At the PBE level, HfCrN<sub>2</sub> (P4/mmm) shows an average DOS within approximately ±0.2 eV of the Fermi level of 0.350 states/eV per atom, an avg. Fermi velocity v<sub>F</sub> of 5.737 10⁵ m/s, a DOS spin polarization near E<sub>F</sub> of 23.07 %, a Hill-averaged shear modulus G<sub>H</sub> of 158.9 GPa, a Young's modulus E in the Hill approximation of 390.2 GPa and a C11 of 465.2 GPa.
According to GW (G0W0@PBE), InHF2 (P4/mmm) (+1.5% biaxial strain in the (001) plane) has a theoretical direct band gap of 4.245 eV.